{"formula": "Co2Ge", "sg": "Pnma", "xc": "PBE", "volume [Å³ per atom]": 11.6}
{"formula": "ordered W0.5Mo0.5N", "sg": "P3m1", "xc": "PBEsol", "volume [Å³ per atom]": 11.6}